Simulation summary

| crystal | case | method | remark | result |
|---|---|---|---|---|
| Pt adatom on free-standing 1H-MoSe$_2$ monolayer with a MoSe_3 vacancy cut from the upper face, one Mo removed with three of its Se neighbours | - | rev-vdW-DF2 on r2SCAN+rVV10 geometries | the same calculation in r2SCAN+rVV10 missed its lab check | binding energy (at its deepest site, against the free atom, positive if bound) 6.47 eV; energy relative to an adatom on the pristine sheet (at its deepest site) -3.52 eV |
| 2H-WS$_2$ | S vacancy complexed with substitutional Cl on the S site (V$_{S}$–Cl$_{S}$), 2H polytype, at the measured lattice, charge +1, atom: Cl with 3 W at 2.43 Å, part of the defect | r2SCAN ΔSCF | such values missed their lab check, which had only other elements | core-level Cl 2p binding-energy shift (relative to Cl on S's site at charge +1) 0.00 eV; initial-state part of the Cl 2p shift (relative to Cl on S's site at charge +1) 0.00 eV; final-state (screening) part of the Cl 2p shift (relative to Cl on S's site at charge +1) 0.00 eV |